First-principles data

formula & system & functional & remark & lowest principal value of the static dielectric constant κ & principal static dielectric constant ε$_2$ (ε$_1$ ≤ ε$_2$ ≤ ε$_3$) & maximum static dielectric eigenvalue ε$_{max}$ \\
\hline
SrTiO$_3$ (perovskite, 4 f.u. cell, 3 Ba in place of Sr) & lowest arrangement found, (001) film at 0% biaxial strain, space group Pm, pseudocubic axes a ≤ b, single domain at 0 K and fixed strain & r2SCAN+rVV10 with PBEsol's Born charges and ε∞ & this method missed its lab check; functionals disagree over twofold along one direction; for one orientation of the dopants; the cell is polar, so this may be a frozen ferroelectric's response; omits the quantum motion that keeps real SrTiO3 non-polar & 40.1 & 84.2 & 86.6 \\